When a sheet of molybdenum disulfide is calculated with HSE06@PBE, the CBM depth below vacuum is 3.9 eV. We ran DFT (PBE) on vanadium pentoxide (No. 65) and found that its density of states within about 0.2 eV of the Fermi energy is 0.159 states/eV per atom. We ran PET-OMAD-S (machine-learned potential) on In3B2N5 (No. 160) (remark: without LO-TO splitting) and found that its highest optical phonon frequency at Γ is 1230 cm⁻¹. When Co2CaP2 (No. 139) is calculated with PET-OMat-S (machine-learned potential), the average volume per atom is 14 Å³ per atom.